First-principles data

formula; space group; system; theory; remark; result; experiment
a vacancy of S in free-standing monolayer 1T-PtS2; -; -; r2SCAN+rVV10; such values missed their lab check; "transition level above valence band (-1/-2) 2.76 eV; transition level below conduction band (-1/-2) -0.70 eV; transition level relative to the vacuum level (-1/-2) -3.92 eV"; -
substitutional defect H_Se in an unsupported 2H-WSe2 sheet one monolayer thick; -; -; r2SCAN+rVV10; such values missed their lab check; "transition level above valence band (+1/0) 0.38 eV; transition level below conduction band (+1/0) 1.32 eV; transition level relative to the vacuum level (+1/0) -4.96 eV; transition level above valence band (0/-1) 1.38 eV; transition level below conduction band (0/-1) 0.32 eV; transition level relative to the vacuum level (0/-1) -3.96 eV"; -
monoclinic HfO2; -; Mo in an interstitial position, total magnetic moment 2 μB for q = +4 and 1 μB for q = +3; DD-r2SCAN; "the spin is unsure; an unsure charge correction"; "transition level above valence band (+4/+3) 2.43 eV; transition level below conduction band (+4/+3) 4.15 eV"; -
zinc-blende AlAs; F-43m; Rh on Al's site; r2SCAN with HSE06 band edges + a polaron self-interaction correction; less sure for a partly filled d or f shell; "transition level above valence band (+1/0) 0.75 eV; transition level below conduction band (+1/0) 1.34 eV"; -
periclase (MgO); -; Mn in an interstitial position; DD-RSH-CAM; "a lower state may be missing; less sure for a partly filled d or f shell; the host's gap may be too wide; this method missed its lab check"; "transition level above valence band (+3/+2) 2.79 eV; transition level below conduction band (+3/+2) 5.74 eV; transition level above valence band (+2/+1) 5.57 eV; transition level below conduction band (+2/+1) 2.95 eV; transition level above valence band (+1/0) 7.53 eV; transition level below conduction band (+1/0) 1.00 eV"; -
O-site N in amorphous In-Zn mixed oxide ([In]:[Zn] = 5:1); -; 3-fold O site, pre-defect bonds to In of 2.04/2.11/2.15 Å; DFT (r2SCAN); "a learned potential made the glass; not checked against measurements, and a related check on crystals missed; one site in one model"; transition level above valence band (+1/-1) 0.35 eV; -
2H-WS2; -; Zn incorporated on the W sublattice; r2SCAN+rVV10 with HSE06 band edges; a lower state may be missing; "transition level above valence band (0/-1) 0.35 eV; transition level below conduction band (0/-1) 1.23 eV; transition level above valence band (-1/-2) 1.08 eV; transition level below conduction band (-1/-2) 0.50 eV"; -
baddeleyite (ZrO2); -; complex formed by Ge incorporated on the Zr sublattice and a vacancy on the O sublattice, ground-state configuration in each charge state; DD-r2SCAN; not checked against measurements; "transition level above valence band (0/-1) 4.52 eV; pressure coefficient of the transition level's height above the valence band (0/-1) 14 meV/GPa; pressure coefficient of the transition level's depth below the conduction band (0/-1) -12 meV/GPa"; -
diamond-cubic Ge; -; substitutional S atom; G₀W₀@r2SCAN + r2SCAN relaxation energies; "an unsure finite-size correction; spin-orbit coupling matters here, and is left out; a charge may not be stable; not converged with the cell's size; not checked against measurements"; transition level above valence band (+2/+1) 0.18 eV; Ge (Fd-3m): defect level below the conduction band 590 meV (for S, substitutional double donor, singly ionised state D+ (+/++))
ferroelectric LiTaO3; R3c; B incorporated on the O sublattice; hybrid DFT (HSE06); "an unsure finite-size correction; the host's gap is unsure"; "transition level above valence band (+5/+3) 3.91 eV; transition level below conduction band (+5/+3) 1.58 eV"; -
β-Ga2O3; -; H in an interstitial position; DD-RSH-CAM; "a lower state may be missing; the host's gap may be too wide; this method missed its lab check"; "transition level above valence band (+1/-1) 5.54 eV; transition level below conduction band (+1/-1) 0.21 eV"; -
additional molybdenum atom in the amorphous AlN matrix; -; cell average, taking the minimum-energy configuration from each cell; PBEsol on r2SCAN geometries; "not checked against measurements; a learned potential made the glass"; "transition level above valence band (+4/+3) 0.21 eV; transition level above valence band (+3/+2) 0.49 eV; transition level above valence band (+2/+1) 1.00 eV"; -